DFT results

Calculations on Am3CmV4O16 in No. 21 with DFT-r2SCAN yield a me* (DOS) of 16 mₑ, a conduction-band effective DOS at room temperature of 1.5e+21 cm⁻³, an energy separation to the next conduction band of the same spin of 0.00 eV, an energy of the opposite-spin conduction band minimum above the CBM of 0.03 eV, a hole effective mass mp* of 28 mₑ and a hole DOS effective mass of 12 mₑ.
Calculations on Li2Ca2Si2O7 in P6122 with DFT-r2SCAN yield an EFG Vzz (Li) of 0.111 ×10²¹ V/m², an EFG asymmetry parameter η at the Li site of 0.92, a magnitude of the Li quadrupole coupling constant of 0.107 MHz, a position of the highest-frequency peak in the lithium NQR spectrum of 0.061 MHz, an EFG Vzz (Si) of 3.78 ×10²¹ V/m² and an EFG asymmetry parameter η at the Si site of 0.25.
Calculations on CsBa2CoO4 in No. 63 with r²SCAN+U yield a distance to the convex hull of 45 meV atom⁻¹ and a ρ of 5.35 g/cc.
With DFT-r2SCAN, we obtain for Co2Zn in I4/mmm a resistivity–mean free path product along the worst axis of 10.6 ×10⁻¹⁶ Ω m² and a spin polarisation of the current of 74 %.
With DFT-r2SCAN, we obtain for Sr2GeAsN in No. 11 a stiffness coefficient c46 of 5.7 GPa.
Calculations on CuHgPaTe3 in No. 11 with r²SCAN+rVV10 yield an electron effective mass along b of 4.0 mₑ, a mn* at 6° to the bc-plane normal of 26 mₑ and a me* at 6° from c of 41 mₑ.
Calculations on NbVNi in Amm2 with DFT-r2SCAN yield an average net Bader charge per Nb atom of 0.66 e, an average net Bader charge per V atom of 0.28 e and an average net Bader charge per Ni atom of -0.95 e.
With DFT-r2SCAN, we obtain for La2Pt2Ga in C2/c an interband ε2 at 0.5 eV of 74, an interband ε2 at 0.75 eV of 52, an interband ε2 at 1 eV of 40, an interband ε2 at 1.25 eV of 35, an interband ε2 at 1.5 eV of 28 and an interband ε2 at 2 eV of 18.
Calculations on Ru2VIn in No. 123 with DFT-r2SCAN yield a mean Ru Bader volume of 17.6 Å3, a mean V Bader volume of 9.1 Å3 and a mean In Bader volume of 15.2 Å3.
Calculations on CsK2UF8 in No. 139 with r²SCAN+U yield a site-projected magnetic moment of U of 0.87 μ_B.
With r²SCAN+rVV10, we obtain for CaTc2O8 in No. 164 a hole effective mass in the ab plane of 5.6 mₑ and a mh* (∥ c) of 4.0 mₑ.
Calculations on GaPuO3 in No. 62 with r²SCAN+U yield an average net Bader charge per Ga atom of 2.00 e, an average net Bader charge per Pu atom of 2.13 e and an average net Bader charge per O atom of -1.38 e.